DFT results

[DFT-r2SCAN] Co₅Ni (P6̄2m): optical reflectivity R at 450 nm = 70 %, optical reflectivity R at 550 nm = 70 %, optical reflectivity R at 633 nm = 67 %, optical reflectivity R at 650 nm = 67 %
[DFT-r2SCAN] ScPd₂Zn (I4/mmm): optical reflectivity R at 450 nm = 47 %, optical reflectivity R at 550 nm = 47 %, optical reflectivity R at 633 nm = 54 %, optical reflectivity R at 650 nm = 56 %
[DFT-r2SCAN] Sc3Ni6Ge2 (Im-3m): optical reflectivity R at 450 nm = 54 %, optical reflectivity R at 550 nm = 62 %, optical reflectivity R at 633 nm = 69 %, optical reflectivity R at 650 nm = 69 %
[DFT-r2SCAN] SrPtAuAl₂ (P4/nmm): optical reflectivity R at 450 nm = 66 %, optical reflectivity R at 550 nm = 70 %, optical reflectivity R at 633 nm = 73 %, optical reflectivity R at 650 nm = 74 %
[DFT-r2SCAN] La₃PdPt₃ (Imm2): optical reflectivity R at 450 nm = 49 %, optical reflectivity R at 550 nm = 46 %, optical reflectivity R at 633 nm = 44 %, optical reflectivity R at 650 nm = 44 %
[r²SCAN+rVV10] Y8P3Te3Se (R-3m): optical reflectivity R at 450 nm = 28 %, optical reflectivity R at 550 nm = 25 %, optical reflectivity R at 633 nm = 28 %, optical reflectivity R at 650 nm = 29 %
[DFT-r2SCAN] BaAgAu (P6̄m2): optical reflectivity R at 450 nm = 52 %, optical reflectivity R at 550 nm = 56 %, optical reflectivity R at 633 nm = 56 %, optical reflectivity R at 650 nm = 56 %
[DFT-r2SCAN] InHf₅S₈ (C2/m): optical reflectivity R at 450 nm = 24 %, optical reflectivity R at 550 nm = 21 %, optical reflectivity R at 633 nm = 27 %, optical reflectivity R at 650 nm = 30 %
[DFT-r2SCAN] LaCu₂Al (R3̄m): optical reflectivity R at 450 nm = 49 %, optical reflectivity R at 550 nm = 51 %, optical reflectivity R at 633 nm = 64 %, optical reflectivity R at 650 nm = 66 %
[DFT-r2SCAN] Mg3Zr2Ti2 (Cmmm): optical reflectivity R at 450 nm = 70 %, optical reflectivity R at 550 nm = 70 %, optical reflectivity R at 633 nm = 68 %, optical reflectivity R at 650 nm = 68 %
[DFT-r2SCAN] Ni₂RhZn₂ (C2/m): optical reflectivity R at 450 nm = 58 %, optical reflectivity R at 550 nm = 61 %, optical reflectivity R at 633 nm = 63 %, optical reflectivity R at 650 nm = 64 %
[DFT-r2SCAN] Sc4Ru3Al (R-3m): optical reflectivity R at 450 nm = 41 %, optical reflectivity R at 550 nm = 43 %, optical reflectivity R at 633 nm = 51 %, optical reflectivity R at 650 nm = 52 %
[DFT-r2SCAN] Sr₂HfRuO₆ (Fm3̄m): optical reflectivity R at 450 nm = 17 %, optical reflectivity R at 550 nm = 13 %, optical reflectivity R at 633 nm = 11 %, optical reflectivity R at 650 nm = 10 %
[DFT-r2SCAN] Mg₂AgAl (Pmmm): optical reflectivity R at 450 nm = 83 %, optical reflectivity R at 550 nm = 87 %, optical reflectivity R at 633 nm = 85 %, optical reflectivity R at 650 nm = 84 %
[DFT-r2SCAN] La₆Ru₂IrAu (R3): optical reflectivity R at 450 nm = 51 %, optical reflectivity R at 550 nm = 52 %, optical reflectivity R at 633 nm = 52 %, optical reflectivity R at 650 nm = 52 %
[DFT-r2SCAN] Mg₄PdPt (C2/m): optical reflectivity R at 450 nm = 56 %, optical reflectivity R at 550 nm = 60 %, optical reflectivity R at 633 nm = 67 %, optical reflectivity R at 650 nm = 69 %
[DFT-r2SCAN] Pd₄BiAs₂ (P4₂/mnm): optical reflectivity R at 450 nm = 50 %, optical reflectivity R at 550 nm = 58 %, optical reflectivity R at 633 nm = 61 %, optical reflectivity R at 650 nm = 62 %
[r²SCAN+rVV10] Y₄AsPTe₂ (P2/m): optical reflectivity R at 450 nm = 29 %, optical reflectivity R at 550 nm = 26 %, optical reflectivity R at 633 nm = 24 %, optical reflectivity R at 650 nm = 23 %
[DFT-r2SCAN] BaCuIn₄ (Cmcm): optical reflectivity R at 450 nm = 66 %, optical reflectivity R at 550 nm = 69 %, optical reflectivity R at 633 nm = 72 %, optical reflectivity R at 650 nm = 73 %
[DFT-r2SCAN] Ta₃W₃Mo₂ (Immm): optical reflectivity R at 450 nm = 55 %, optical reflectivity R at 550 nm = 56 %, optical reflectivity R at 633 nm = 59 %, optical reflectivity R at 650 nm = 60 %
[r²SCAN+rVV10] Ba₂CaAg₃Sb₄ (P4̄m2): optical reflectivity R at 450 nm = 43 %, optical reflectivity R at 550 nm = 38 %, optical reflectivity R at 633 nm = 34 %, optical reflectivity R at 650 nm = 34 %
[DFT-r2SCAN] HfRu₂IrB (P4/mmm): optical reflectivity R at 450 nm = 50 %, optical reflectivity R at 550 nm = 44 %, optical reflectivity R at 633 nm = 44 %, optical reflectivity R at 650 nm = 44 %
[DFT-r2SCAN] Y2TiPd3Ga4 (P-4m2): optical reflectivity R at 450 nm = 48 %, optical reflectivity R at 550 nm = 60 %, optical reflectivity R at 633 nm = 68 %, optical reflectivity R at 650 nm = 67 %
[DFT-r2SCAN] Ni₂ZrSi (P6₃/mmc): optical reflectivity R at 450 nm = 43 %, optical reflectivity R at 550 nm = 47 %, optical reflectivity R at 633 nm = 40 %, optical reflectivity R at 650 nm = 39 %